We ran r2SCAN+rVV10 on a loss peak (mostly the O-H stretch of hydrogen-bonded OH bonded to Si) in the infrared difference spectrum (after less before, reacting groups only, field normal to the surface, 20 cm-1 line width) of the step O-Hf(C5H5)(OH)2* + H2O → O-Hf(OH)3* + CpH (earlier: HfCp(NMe2)3 binds at O-H and loses NMe2 as HNMe2, then H2O replaces the grafted group's NMe2 with OH, releasing HNMe2 (twice)) on α-cristobalite SiO2(101) with 4.9 single silanols per nm² (1.6 nm² cell) (remark: such values missed their lab check in r2SCAN+rVV10; the product may have lower forms) and found that its harm. freq. is 3378 cm^-1.

We ran RPBE on r2SCAN geometries on the recoil ejection of NH from the surface of GaN(10$\bar{1}$0) with one OH on each top Ga and one H on each top N (kick along the outward normal to the group NH as a whole, which has 3 N-Ga bonds to the surface and whose N lies 2.22 Å below the highest atom, 0.99 nm² cell at 0 K) (remark: not checked against measurements) and found that its rigid separation energy of neutral NH from the surface (no atoms relaxed) is 5.74 eV.

When an ordered monolayer of the thiol C10H5F17S (R-SH → RS* + ½ H2, R = 1H,1H,2H,2H-perfluorodecyl) on bare Ir(111) is calculated with BEEF-vdW on rev-vdW-DF2 geometries (remark: not checked against measurements; a thicker slab probably binds a little more strongly; a small difference, which magnifies errors), the differential reaction energy per molecule from 2.24 to 2.62 molecules/nm² (negative = favorable) is -3.1 eV and the differential reaction energy per molecule from 2.62 to 3.14 molecules/nm² (negative = favorable) is -1.8 eV.

We ran DFT (r2SCAN) on brittle cleavage along a (0001) sheet of Hf solutes occupying Ru lattice sites in hexagonal elemental ruthenium (Ru) (#194) (3.95 Hf per nm² or 1 per 4 primitive cells of the plane, neutral cell, cut between atomic planes 2.13 Å apart, with Hf on the relaxed surface after cleaving) and found that its QTAIM atomic charge q(Hf) is 1.48 e, its minimum Hf-Ru distance is 2.72 Å and its vertical position of Hf with respect to the outermost host atom (positive outward) is 0.29 Å.

We ran r2SCAN on HSE06 geometries on a Ta atom occupying a Zr lattice site next to an Al atom occupying a Zr lattice site (Ta$_{\mathrm{Zr}}$–Al$_{\mathrm{Zr}}$) in monoclinic zirconium oxide (charge -1, spin 1/2, about C1 symmetry, nucleus: Zr with 7 O at 2.04 to 2.28 Å, 3.4 Å from the atom with the most spin) and found that its site spin magnetisation (Voronoi-cell integration) is 0.008 electrons.

When in-plane Bi diffusion at the Cu(111)/TiN(111) coincidence interface (N-terminated TiN) (matched at 4:3 surface cells, rotated by 30°, TiN strained by -2.4% and -2.4%) is calculated with DFT (PBEsol) (remark: the same calculation in r2SCAN missed its lab check; an idealized interface), the Q ∥ [$\bar{1}$01] (incl. any defect formation) is 1.25 eV, the Q ∥ [1$\bar{2}$1] (incl. any defect formation) is 1.25 eV, the minimum activation energy over directions, referenced to bulk diffusion is -0.31 eV and the segregation-corrected activation energy difference, Q$_{gb}$ + E$_{seg}$ − Q$_{bulk}$ (easiest direction) is -0.42 eV.

When the band of the C-C stretch of CH3 bonded to C (mixed with the rock of CH3 bonded to C; the lower in wavenumber of 2 such; one mode per cell) at the reacting site after the step OH* + EtSH → SEt* + H2O on hydroxylated monoclinic HfO$_2$($\bar{1}$11) slab carrying 2.3 bridging and 2.3 terminal OH groups per square nanometer (1.3 nm² cell) is calculated with r2SCAN+rVV10 (remark: not checked against measurements; the product may have lower forms), the absolute IR intensity A per cell (E-field perpendicular to the surface) is 0.6 km/mol.

When a •In≡P2O dangling bond with an added H, near the Al$_2$O$_3$/InP(001) interface with In termination (0.3 Å into the InP from interface 2, the lower cation-terminated (001) face of InP against Al2O3) is calculated with DFT (r2SCAN) (remark: one site in one model; the defect moves or rebonds away from this site; a lower structure may be missing; a form with H as a separate proton is probably lower; not checked against measurements), the energy released on binding a free H atom when E$_F$ lies at the top of the InP valence band is 1.44 eV.

When an O atom (bonded to 1 In and 2 Zn; 3.08 Å from the defect) at an O vacancy holding one H (charge -1; as H on metal; the missing O was bonded to 1 In, 1 Ga and 2 Zn; nearest metals Zn at 1.6 Å, Ga at 1.7 Å, Zn at 2.0 Å, In at 2.6 Å and Zn at 3.2 Å) in In-Ga-Zn oxide (amorphous, 4:2:3 metal atomic ratio) is calculated with DFT (r2SCAN) (remark: not checked against measurements; a learned potential made the glass; it may ionize in a larger cell; metals trap two of the electrons, and in HSE06 such forms are almost never as stable as charge +1; without the cell's charged background, about 0.2 eV higher per unit of positive charge; with the core hole its sign may differ), the O 1s binding energy shift in the initial-state approximation, relative to the O mean in the pristine film is -0.01 eV and the initial-state ΔBE(O 1s) vs. the same atom without the defect is -0.09 eV.

We ran hybrid DFT (HSE06) on interstitial O in amorphous In-Ga oxide (In:Ga = 1:1) (remark: a learned potential made the glass; not checked against measurements, and a related check on crystals missed) and found that its standard deviation of the ε(0/-2) transition level across defect sites is 0.21 eV and its standard deviation of ε(0/-2) − E$_{VBM}$ across sites is 0.22 eV.

When Pt on Al's site in wurtzite AlN (P63mc) (charge 0, spin 3/2, about C3v symmetry) is calculated with r2SCAN on HSE06 geometries, the combined contribution of all aluminum atoms to the net spin magnetisation is 0.15 electrons, the combined contribution of all nitrogen atoms to the net spin magnetisation is 1.38 electrons and the combined contribution of all platinum atoms to the net spin magnetisation is 1.47 electrons.

When interstitial H (H$_{\mathrm{i}}$) in zinc-blende cadmium(II) telluride (charge -1) is calculated with DFT (r2SCAN) (remark: such values missed their lab check, which had only other elements), the initial-state Cd 3d core-level shift (CLS) in binding energy vs. pristine bulk, mean over 2 atoms 2.0 Å from the defect centre is -0.61 eV, the initial-state Cd 3d core-level shift (CLS) in binding energy vs. pristine bulk, mean over 2 atoms 3.0 Å from the defect centre is -0.34 eV, the initial-state ΔBE(Te 3d) vs. defect-free crystal (single atom at r = 3.3 Å from defect center) is -0.60 eV, the initial-state Te 3d core-level shift (CLS) in binding energy vs. pristine bulk, mean over 4 atoms 3.4 Å from the defect centre is -0.35 eV, the initial-state ΔBE(Te 3d) vs. defect-free crystal (single atom at r = 3.5 Å from defect center) is -0.23 eV and the initial-state Te 3d core-level shift (CLS) in binding energy vs. pristine bulk, mean over 2 atoms 5.3 Å from the defect centre is -0.45 eV.